Task: estimate the PBE+D3(BJ) result for matlockite-type lanthanum oxychloride.
Answer: calculated band gap 4.16 eV

Q: What does HSE06@PBE give for a sheet of WSTe [R3m] (2 layers)?
A: The calculated band gap is 0.57 eV.